Simulation summary

Task: estimate the LDA (VWN) result for ordered InTe0.5Se0.5 (Cm) (remark: doubtful: the gap is so narrow that the bands may be crossed or inverted).
Answer: theoretical Eg (direct) 0.130 eV